Calculated properties

Task: estimate the PBEsol on rescaled r2SCAN geometries result for an isolated 0.7 nm thick (110) slab of niobium in Im$\bar{3}$m (slab of 3 atomic layers, ordered O adlayer (6.4 atoms/nm²) on the top surface, 300 K, transport along [1$\bar{1}$$\bar{1}$]) (remark: not checked against measurements).
Answer: ballistic electrical conductance per unit width with a rigid -0.2 eV shift of the Fermi level 8.24 G₀/nm, ballistic electrical conductance per unit width with a rigid -0.1 eV shift of the Fermi level 8.78 G₀/nm, ballistic electrical conductance per unit width with a rigid +0.1 eV shift of the Fermi level 8.48 G₀/nm and ballistic electrical conductance per unit width with a rigid +0.2 eV shift of the Fermi level 8.24 G₀/nm

Q: What does r2SCAN meta-GGA give for a free-standing 2.4 nm thick (111) film of Al2Sc in Fd-3m (21 atomic layers, both faces Al-terminated and cut 1.64 Å above the next Sc layer, 300 K, current along [1-21]) (remark: not checked against measurements)?
A: The ballistic conductance per unit width is 13.5 G₀/nm, the specific ballistic conductance G$_b$/A is 0.436 ×10¹⁵ S/m², the ratio of ballistic conductance per cross-sectional area to that of the bulk is 0.796 and the σ/σ$_{bulk}$ in the constant relaxation time approximation with τ = τ$_{bulk}$ is 0.629.

Task: estimate the r2SCAN meta-GGA result for an isolated 0.84 nm thick (001) slab of nickel monosilicide in Pnma (12 atomic planes, Si termination top and bottom, bulk-truncated d$_{12}$(Si–Ni) = 0.59 Å, 300 K, I ∥ [100]) (remark: not checked against measurements; magnetic here, unlike the bulk, perhaps spuriously; another spin state competes).
Answer: ballistic electrical conductance per unit width with a rigid +0.1 eV shift of the Fermi level 5.04 G₀/nm

Task: estimate the RPBE on rescaled r2SCAN geometries result for an isolated 1.07 nm thick (10$\bar{1}$1) slab of vanadium disilicide in P6$_2$22 (atomic layers: 23, termination: Si on both faces, as-cut spacing to next Si layer: 0.60 Å, temperature: 300 K, transport direction: [11$\bar{2}$$\bar{3}$]) (remark: not checked against measurements; functionals differ widely on its moments).
Answer: ballistic electrical conductance per unit width with a rigid -0.2 eV shift of the Fermi level 3.42 G₀/nm, ballistic electrical conductance per unit width with a rigid -0.1 eV shift of the Fermi level 3.91 G₀/nm, ballistic electrical conductance per unit width with a rigid +0.1 eV shift of the Fermi level 2.44 G₀/nm and ballistic electrical conductance per unit width with a rigid +0.2 eV shift of the Fermi level 3.84 G₀/nm

Task: estimate the PBEsol + non-self-consistent spin-orbit coupling on rescaled r2SCAN geometries result for a free-standing 1.91 nm thick (110) film of OsAl in Pm-3m (9 atomic layers, 300 K, current along [001]) (remark: not checked against measurements).
Answer: ballistic electrical conductance per unit width with a rigid -0.2 eV shift of the Fermi level 26.7 G₀/nm, ballistic electrical conductance per unit width with a rigid -0.1 eV shift of the Fermi level 24.7 G₀/nm, ballistic electrical conductance per unit width with a rigid +0.1 eV shift of the Fermi level 24.5 G₀/nm and ballistic electrical conductance per unit width with a rigid +0.2 eV shift of the Fermi level 22.3 G₀/nm

Task: estimate the PBEsol on rescaled r2SCAN geometries result for an isolated 0.67 nm thick (100) slab of niobium phosphide in I4$_1$md (slab of 4 atomic layers, ordered N adlayer (2.6 atoms/nm²) on the top surface, 300 K, transport along [001]) (remark: not checked against measurements; functionals differ widely on its moments).
Answer: ballistic conductance per unit width 2.42 G₀/nm, specific ballistic conductance G$_b$/A 0.282 ×10¹⁵ S/m², ratio of ballistic conductance per cross-sectional area to that of the bulk 10.5, σ/σ$_{bulk}$ in the constant relaxation time approximation with τ = τ$_{bulk}$ 5.99 and ballistic conductance normalized to the clean-film value in the same crystallographic direction 1.03

Task: estimate the RPBE on rescaled r2SCAN geometries result for an isolated 0.92 nm thick (010) slab of dinickel silicide in Pnma (at 300 K, for charge transport in the [001] direction in a slab of 5 atomic planes) (remark: not checked against measurements).
Answer: ballistic electrical conductance per unit width with a rigid -0.2 eV shift of the Fermi level 5.00 G₀/nm, ballistic electrical conductance per unit width with a rigid -0.1 eV shift of the Fermi level 4.98 G₀/nm, ballistic electrical conductance per unit width with a rigid +0.1 eV shift of the Fermi level 9.45 G₀/nm and ballistic electrical conductance per unit width with a rigid +0.2 eV shift of the Fermi level 9.40 G₀/nm

Q: What does r2SCAN meta-GGA give for an isolated 0.84 nm thick (100) slab of Cu$_3$Al in Pmmn ([010] transport at 300 K, 4 atomic layers, axes labelled so that a is shorter than b) (remark: not checked against measurements)?
A: The ballistic electrical conductance per unit width with a rigid -0.2 eV shift of the Fermi level is 10.5 G₀/nm, the ballistic electrical conductance per unit width with a rigid -0.1 eV shift of the Fermi level is 9.79 G₀/nm, the ballistic electrical conductance per unit width with a rigid +0.1 eV shift of the Fermi level is 10.1 G₀/nm and the ballistic electrical conductance per unit width with a rigid +0.2 eV shift of the Fermi level is 10.3 G₀/nm.

Q: What does PBEsol on rescaled r2SCAN geometries give for an isolated 3.1 nm thick (0001) slab of Al$_3$Ir in P6$_3$/mmc (24 atomic layers thick, Al outermost and Al/Ir second on each side, 1.32 Å apart before relaxation, current in the [11$\bar{2}$0] direction at 300 K) (remark: not checked against measurements)?
A: The ballistic electrical conductance per unit width with a rigid -0.2 eV shift of the Fermi level is 12.6 G₀/nm, the ballistic electrical conductance per unit width with a rigid -0.1 eV shift of the Fermi level is 12.6 G₀/nm, the ballistic electrical conductance per unit width with a rigid +0.1 eV shift of the Fermi level is 12.3 G₀/nm and the ballistic electrical conductance per unit width with a rigid +0.2 eV shift of the Fermi level is 12.6 G₀/nm.

Q: What does PBEsol on rescaled r2SCAN geometries give for an isolated 0.31 nm thick (010) slab of rhodium silicide in Pnma (at 300 K, for charge transport in the [001] direction in a slab of 2 atomic planes) (remark: not checked against measurements; very sensitive to the Fermi level)?
A: The ballistic conductance per unit width is 1.94 G₀/nm, the specific ballistic conductance G$_b$/A is 0.489 ×10¹⁵ S/m², the ratio of ballistic conductance per cross-sectional area to that of the bulk is 2.04 and the σ/σ$_{bulk}$ in the constant relaxation time approximation with τ = τ$_{bulk}$ is 1.96.

Task: estimate the RPBE on rescaled PBEsol geometries result for an isolated 4 nm thick (111) slab of cobalt in Fm$\bar{3}$m (at 300 K, for charge transport in the [10$\bar{1}$] direction in a slab of 20 atomic planes) (remark: not checked against measurements; a lower magnetic state may have been missed).
Answer: ballistic electrical conductance per unit width with a rigid -0.2 eV shift of the Fermi level 62.1 G₀/nm, ballistic electrical conductance per unit width with a rigid -0.1 eV shift of the Fermi level 64.6 G₀/nm, ballistic electrical conductance per unit width with a rigid +0.1 eV shift of the Fermi level 69.4 G₀/nm and ballistic electrical conductance per unit width with a rigid +0.2 eV shift of the Fermi level 73.1 G₀/nm